Calculations on TiW in P4/mmm with LDA (remark: doubtful: it includes the strain energy of another functional's geometry) yield an energy relative to the Fd-3m ordering of 113.5 meV/atom.